Simulation summary

When a neutral missing Sb atom (VSb) in AuSrSbSe3 (P21/m) (24-atom supercell) is calculated with LDA, the density of states N(E) averaged over approximately E_F ± 0.4 eV is 0.386 states/eV per atom.
When Cu2Ir5 (Immm) is calculated with HSE, the density of states N(E) averaged over approximately E_F ± 0.4 eV is 0.702 states/eV per atom.
We ran HSE on a substitutional Sn impurity at the Ge site (SnGe) in Sc4GeN3 (P63/mmc) (16.7% Sn doping) and found that its density of states N(E) averaged over approximately E_F ± 0.4 eV is 0.160 states/eV per atom.
When a neutral missing Co atom (VCo) in Sn4CoFe (I422) (24-atom supercell) is calculated with r²SCAN, the density of states N(E) averaged over approximately E_F ± 0.4 eV is 0.487 states/eV per atom, the spin polarisation in the vicinity of the Fermi level is -20.20 %, the total magnetic moment per cell is 11.37 Bohr magnetons and the maximum atom-resolved spin moment is 2.619 Bohr magnetons.
When NiAs-type ScTe (P63/mmc) is calculated with HSE, the density of states N(E) averaged over approximately E_F ± 0.4 eV is 0.528 states/eV per atom.
When a substitutional Au impurity at the Ir site (AuIr) in Ir3Y5 (P63/mcm) (site fraction 1/12) is calculated with HSE, the density of states N(E) averaged over approximately E_F ± 0.4 eV is 0.606 states/eV per atom.
We ran GGA-PBEsol on Zr3NbCu2 (P4/mmm) and found that its density of states N(E) averaged over approximately E_F ± 0.4 eV is 1.124 states/eV per atom.
We ran GGA-PBEsol on a substitutional Ag impurity at the Pd site (AgPd) (11-fold site) in Fe2P-type Pd2Ge (5.56% Ag doping) and found that its density of states N(E) averaged over approximately E_F ± 0.4 eV is 0.199 states/eV per atom.
When a neutral Ti-on-Rh antisite (TiRh) in Co2RhTi (P4/mmm) (32-atom supercell) is calculated with rev-vdW-DF2, the density of states N(E) averaged over approximately E_F ± 0.4 eV is 1.246 states/eV per atom.
When a substitutional La impurity at the Ba site (LaBa) in Ga2Pt2Ba (I4/mmm) (site fraction 1/5) is calculated with HISS, the density of states N(E) averaged over approximately E_F ± 0.4 eV is 0.464 states/eV per atom.
When Hf substituting for W (site 2 of 2) in W2Mo7Pt3 (Pm) (1 in 4) is calculated with MGGAC, the density of states N(E) averaged over approximately E_F ± 0.4 eV is 0.831 states/eV per atom.
We ran HISS on Al substituting for Sn in SnGe4 (C2/m) (1 in 6) and found that its density of states N(E) averaged over approximately E_F ± 0.4 eV is 0.051 states/eV per atom.
When Sb substituting for P (next to 3 Mo and 3 W) in TaW2MoP4 (P3m1) (1 in 16) is calculated with LDA, the density of states N(E) averaged over approximately E_F ± 0.4 eV is 0.433 states/eV per atom.
When Ga4Al3MnCo8 (Pm-3m) is calculated with HSE, the density of states N(E) averaged over approximately E_F ± 0.4 eV is 0.390 states/eV per atom, the spin polarisation in the vicinity of the Fermi level is -27.88 % and the maximum atom-resolved spin moment is 3.681 Bohr magnetons.
When Ni2VSi3 (P-4m2) is calculated with GGA-PBEsol, the density of states N(E) averaged over approximately E_F ± 0.4 eV is 0.654 states/eV per atom.
We ran GGA-PBEsol on CuAg7 (Cmmm) and found that its density of states N(E) averaged over approximately E_F ± 0.4 eV is 0.256 states/eV per atom.
We ran OFR2 on Ba2As (Pnma) and found that its density of states N(E) averaged over approximately E_F ± 0.4 eV is 0.730 states/eV per atom.
We ran LDA on GaPd5Pt6 (Immm) and found that its density of states N(E) averaged over approximately E_F ± 0.4 eV is 1.229 states/eV per atom.
When a neutral missing Sn atom (VSn) (next to 6 Te) in Sn2AsTe (P-3m1) (36-atom supercell) is calculated with r2SCAN+SOC, the density of states N(E) averaged over approximately E_F ± 0.4 eV is 0.426 states/eV per atom.
When Ga6NiFe17 (C2) is calculated with r²SCAN, the density of states N(E) averaged over approximately E_F ± 0.4 eV is 0.592 states/eV per atom, the spin polarisation in the vicinity of the Fermi level is -41.96 % and the maximum atom-resolved spin moment is 2.721 Bohr magnetons.
We ran AM05 on Ni2CuMg5O8 (P4/mmm) and found that its density of states N(E) averaged over approximately E_F ± 0.4 eV is 0.328 states/eV per atom, its spin polarisation in the vicinity of the Fermi level is -7.43 % and its maximum atom-resolved spin moment is 1.229 Bohr magnetons.
We ran r2SCAN+SOC on Cd substituting for V in CV2 (P-3m1) (1 in 18) and found that its density of states N(E) averaged over approximately E_F ± 0.4 eV is 0.525 states/eV per atom.
When Sn6AuCo (R-3) is calculated with r2SCAN+SOC, the density of states N(E) averaged over approximately E_F ± 0.4 eV is 0.496 states/eV per atom.
When a neutral missing Bi atom (VBi) (3-fold site) in Bi5Au3Sb (P31m) (27-atom supercell) is calculated with r²SCAN, the density of states N(E) averaged over approximately E_F ± 0.4 eV is 0.441 states/eV per atom.